Calculated properties

rhombohedral SnS<sub>2</sub> in R-3m; r2SCAN+rVV10; zz component of the Sn electric-field-gradient tensor in its principal axis system: 0.83 ×10²¹ V/m²; asymmetry parameter of the electric field gradient at Sn: 0.00; zz component of the S electric-field-gradient tensor in its principal axis system: -4.77 ×10²¹ V/m²; asymmetry parameter of the electric field gradient at S: 0.00; magnitude of the S quadrupole coupling constant: 8.01 MHz; S NQR frequency ν<sub>NQR</sub> (highest line): 4.00 MHz
TlBaMnBr5 in C2/c; r2SCAN+U+rVV10; zz component of the Tl electric-field-gradient tensor in its principal axis system: 14.2 ×10²¹ V/m²; asymmetry parameter of the electric field gradient at Tl: 0.45; zz component of the Ba electric-field-gradient tensor in its principal axis system: -8.97 ×10²¹ V/m²; asymmetry parameter of the electric field gradient at Ba: 0.38; magnitude of the Ba quadrupole coupling constant: 51.2 MHz; Ba NQR frequency ν<sub>NQR</sub> (highest line): 26.2 MHz
Tl2In2SnCl6 in C2/m; r2SCAN+rVV10; zz component of the Tl electric-field-gradient tensor in its principal axis system: 4.13 ×10²¹ V/m²; asymmetry parameter of the electric field gradient at Tl: 0.34; zz component of the In electric-field-gradient tensor in its principal axis system: 4.34 ×10²¹ V/m²; asymmetry parameter of the electric field gradient at In: 0.98; magnitude of the In quadrupole coupling constant: 80.9 MHz; In NQR frequency ν<sub>NQR</sub> (highest line): 12.4 MHz
Ag2VF8 in C2/m; r2SCAN+rVV10; zz component of the Ag electric-field-gradient tensor in its principal axis system: 6.97 ×10²¹ V/m²; asymmetry parameter of the electric field gradient at Ag: 0.84; zz component of the V electric-field-gradient tensor in its principal axis system: -1.01 ×10²¹ V/m²; asymmetry parameter of the electric field gradient at V: 0.22; magnitude of the V quadrupole coupling constant: 1.28 MHz; V NQR frequency ν<sub>NQR</sub> (highest line): 0.272 MHz
ScMg3Rh3 in Cmmm; r2SCAN; zz component of the Sc electric-field-gradient tensor in its principal axis system: 3.32 ×10²¹ V/m²; asymmetry parameter of the electric field gradient at Sc: 0.85; magnitude of the Sc quadrupole coupling constant: 17.7 MHz; Sc NQR frequency ν<sub>NQR</sub> (highest line): 3.49 MHz
rhombohedral In<sub>2</sub>Zn<sub>17</sub> in R-3m; r2SCAN; zz component of the In electric-field-gradient tensor in its principal axis system: -3.16 ×10²¹ V/m²; asymmetry parameter of the electric field gradient at In: 0.00; magnitude of the In quadrupole coupling constant: 58.9 MHz; In NQR frequency ν<sub>NQR</sub> (highest line): 9.82 MHz
CsYSiS4 in P21; r2SCAN+rVV10; zz component of the Si electric-field-gradient tensor in its principal axis system: -1.08 ×10²¹ V/m²; asymmetry parameter of the electric field gradient at Si: 0.69
monoclinic Ga<sub>2</sub>Mg<sub>2</sub>CaN<sub>4</sub> in Cm; r2SCAN; zz component of the Ca electric-field-gradient tensor in its principal axis system: 3.08 ×10²¹ V/m²; asymmetry parameter of the electric field gradient at Ca: 0.18; magnitude of the Ca quadrupole coupling constant: 3.04 MHz; Ca NQR frequency ν<sub>NQR</sub> (highest line): 0.649 MHz
AgMgCo2F8 in Amm2; r2SCAN+U; zz component of the Co electric-field-gradient tensor in its principal axis system: 8.20 ×10²¹ V/m²; asymmetry parameter of the electric field gradient at Co: 0.68; magnitude of the Co quadrupole coupling constant: 83.3 MHz; Co NQR frequency ν<sub>NQR</sub> (highest line): 17.0 MHz
Sr2EuNbO6 in P21/c; r2SCAN; zz component of the Sr electric-field-gradient tensor in its principal axis system: -4.99 ×10²¹ V/m²; asymmetry parameter of the electric field gradient at Sr: 0.08; magnitude of the Sr quadrupole coupling constant: 36.8 MHz; Sr NQR frequency ν<sub>NQR</sub> (highest line): 6.13 MHz; zz component of the Nb electric-field-gradient tensor in its principal axis system: 1.78 ×10²¹ V/m²; asymmetry parameter of the electric field gradient at Nb: 0.88
monoclinic Zn<sub>2</sub>AuAg<sub>2</sub>Cu<sub>2</sub> in C2/m; r2SCAN; zz component of the Zn electric-field-gradient tensor in its principal axis system: 1.93 ×10²¹ V/m²; asymmetry parameter of the electric field gradient at Zn: 0.43; magnitude of the Zn quadrupole coupling constant: 5.70 MHz; Zn NQR frequency ν<sub>NQR</sub> (highest line): 1.65 MHz
triclinic MnPF in P-1; r2SCAN; zz component of the Mn electric-field-gradient tensor in its principal axis system: 2.80 ×10²¹ V/m²; asymmetry parameter of the electric field gradient at Mn: 0.14; magnitude of the Mn quadrupole coupling constant: 22.3 MHz; Mn NQR frequency ν<sub>NQR</sub> (highest line): 6.67 MHz; zz component of the P electric-field-gradient tensor in its principal axis system: 9.65 ×10²¹ V/m²; asymmetry parameter of the electric field gradient at P: 0.49
LaYPd2 in Amm2; r2SCAN; zz component of the La electric-field-gradient tensor in its principal axis system: -4.70 ×10²¹ V/m²; asymmetry parameter of the electric field gradient at La: 0.58; magnitude of the La quadrupole coupling constant: 23.4 MHz; La NQR frequency ν<sub>NQR</sub> (highest line): 4.84 MHz; zz component of the Y electric-field-gradient tensor in its principal axis system: 1.47 ×10²¹ V/m²; asymmetry parameter of the electric field gradient at Y: 0.22
monoclinic In<sub>3</sub>Rh<sub>4</sub>Zr<sub>2</sub> in C2/m; r2SCAN; zz component of the Zr electric-field-gradient tensor in its principal axis system: 5.85 ×10²¹ V/m²; asymmetry parameter of the electric field gradient at Zr: 0.19; magnitude of the Zr quadrupole coupling constant: 24.9 MHz; Zr NQR frequency ν<sub>NQR</sub> (highest line): 7.41 MHz
rhombohedral ordered PdIn<sub>0.25</sub>Al<sub>0.75</sub> in R3; r2SCAN; zz component of the In electric-field-gradient tensor in its principal axis system: -7.50 ×10²¹ V/m²; asymmetry parameter of the electric field gradient at In: 0.00; magnitude of the In quadrupole coupling constant: 140 MHz; In NQR frequency ν<sub>NQR</sub> (highest line): 23.3 MHz; zz component of the Al electric-field-gradient tensor in its principal axis system: -1.99 ×10²¹ V/m²; asymmetry parameter of the electric field gradient at Al: 0.26
KBi2SbO6 in R3; r2SCAN; zz component of the K electric-field-gradient tensor in its principal axis system: 2.84 ×10²¹ V/m²; asymmetry parameter of the electric field gradient at K: 0.00; magnitude of the K quadrupole coupling constant: 4.14 MHz; K NQR frequency ν<sub>NQR</sub> (highest line): 2.07 MHz; zz component of the Sb electric-field-gradient tensor in its principal axis system: 1.82 ×10²¹ V/m²; asymmetry parameter of the electric field gradient at Sb: 0.00